First-principles data

| crystal | case | theory | remark | result |
|---|---|---|---|---|
| gas-phase ligand-exchange reaction MoO2F2 + AlH3 → MoH(O)2F + AlH2F | - | PBE0-D3(BJ)//ωB97X-D3(BJ) | not checked against measurements | transition-state enthalpy at 298 K (relative to the separated reactants, singlet path, step 2 of 2) -94.2 kJ/mol |
| gas-phase ligand-exchange reaction NbF5 + AlH3 → NbHF4 + AlH2F | - | CCSD(T)//ωB97X-D3(BJ) | not checked against measurements; its basis overbinds saddles with such heavy atoms, so the barrier is probably too low | transition-state enthalpy at 298 K (relative to the separated reactants, singlet path, step 2 of 2) -90.9 kJ/mol |
| gas-phase ligand-exchange reaction SiF4 + Al(CH3)2Cl → SiClF3 + Al(CH3)2F | - | PW6B95-D3(BJ)//ωB97X-D3(BJ) | not checked against measurements | transition-state enthalpy at 298 K (relative to the separated reactants, singlet path, step 1 of 2) 13.4 kJ/mol |
| the gas-phase ligand exchange WH2Cp2 + AlCl3 → WH2CpCl + AlCpCl2 | - | ωB97M-V//ωB97X-D3(BJ) | not checked against measurements; DFT didn't confirm the whole path | transition-state enthalpy at 298 K (relative to the separated reactants, singlet path, step 1 of 2) 47.8 kJ/mol |
| gas-phase ligand exchange Cu(Me-amd) + AlCl3 → CuCl + Al(Me-amd)Cl2 | Me-amd: N,N'-dimethylacetamidinate | PW6B95-D3(BJ)//ωB97X-D3(BJ) | not checked against measurements | transition-state enthalpy at 298 K (relative to the separated reactants, singlet path, step 2 of 2) -236.9 kJ/mol |
| gas-phase ligand exchange Mo(CH2CHCH2)Cp(CO)2 + AlCl3 → MoCpCl(CO)2 + Al(CH2CHCH2)Cl2 | - | PBE0-D3(BJ)//ωB97X-D3(BJ) | not checked against measurements | transition-state enthalpy at 298 K (relative to the separated reactants, singlet path, step 1 of 2) 26.0 kJ/mol |
| the gas-phase ligand exchange Cu(iPr-amd) + SiH3N(CH3)2 → Cu(N(CH3)2) + SiH3N(C(CH3)(NCH(CH3)2))(CH(CH3)2) | iPr-amd: N,N'-diisopropylacetamidinate | ωB97M-V//ωB97X-D3(BJ) | not checked against measurements | transition-state enthalpy at 298 K (relative to the separated reactants, singlet path, step 1 of 2) -66.1 kJ/mol |
| gas-phase ligand-exchange reaction SiF4 + AlH(CH3)2 → SiHF3 + Al(CH3)2F | - | r2SCAN-D4//ωB97X-D3(BJ) | not checked against measurements | transition-state enthalpy at 298 K (relative to the separated reactants, singlet path, step 2 of 2) -29.7 kJ/mol |
| gas-phase ligand-exchange reaction MoF6 + AlI3 → MoF5I + AlFI2 | - | PW6B95-D3(BJ)//ωB97X-D3(BJ) (ωB97X-V for some structures) | not checked against measurements | transition-state enthalpy at 298 K (relative to the separated reactants, singlet path, step 1 of 2) -21.5 kJ/mol |
| the gas-phase insertion RhCl(CO)2 + SiF2 → Rh(SiClF2)(CO)2 | - | CCSD(T)//ωB97X-D3(BJ) | the same calculation in ωB97M-V missed its lab check on activation energies; its basis overbinds saddles with such heavy atoms, so the barrier is probably too low | transition-state enthalpy at 298 K (relative to the separated reactants, singlet path, step 2 of 2) -179.9 kJ/mol |
| the gas-phase protolysis Pt(MeCp)(CH3)3 + HI → Pt(MeCp)(CH3)2I + CH4 | - | PW6B95-D3(BJ)//ωB97X-D3(BJ) | the same calculation in ωB97M-V missed its lab check on activation energies | transition-state enthalpy at 298 K (relative to the separated reactants, singlet path, step 1 of 2) 75.9 kJ/mol |
| vapor-phase oxidative addition of CH4 at the metal center of Ru(dmbd)(CO)2 leading to RuH(dmbd)(CH3)(CO)2 | dmbd: 2,3-dimethylbutadiene | PW6B95-D3(BJ)//ωB97X-D3(BJ) | the same calculation in ωB97M-V missed its lab check on activation energies | transition-state enthalpy at 298 K (relative to the separated reactants, singlet path, step 1 of 2) 33.6 kJ/mol |
| the gas-phase oxidative addition Ru(CO)3 + CH4 → RuH(CH3)(CO)3 | - | PW6B95-D3(BJ)//ωB97X-D3(BJ) | the same calculation in ωB97M-V missed its lab check on activation energies; part of the path wasn't followed, so the barrier may be higher | transition-state enthalpy at 298 K (relative to the separated reactants, singlet path) 3.2 kJ/mol |
| gas-phase silylation reaction PtCl2(CO)2 + Si2H6 → Pt(SiH3)Cl(CO)2 + SiH3Cl | - | ωB97M-V//ωB97X-D3(BJ) | not checked against measurements; a far lower saddle may exist | transition-state enthalpy at 298 K (relative to the separated reactants, singlet path, step 2 of 2) 10.3 kJ/mol |
| gas-phase silylation Rh(acac)(cod) + SiH4 → Rh(SiH3)(cod) + Hacac | Hacac: acetylacetone (enol), acac: acetylacetonate, cod: 1,5-cyclooctadiene | PBE0-D3(BJ)//ωB97X-D3(BJ) | not checked against measurements | transition-state enthalpy at 298 K (relative to the separated reactants, singlet path, step 1 of 2) 24.0 kJ/mol |
| gas-phase oxidative addition RhCp + Si2H6 → Rh(SiH3)2Cp | - | PBE0-D3(BJ)//ωB97X-D3(BJ) | the same calculation in ωB97M-V missed its lab check on activation energies | transition-state enthalpy at 298 K (relative to the separated reactants, triplet path, step 2 of 2) -148.5 kJ/mol |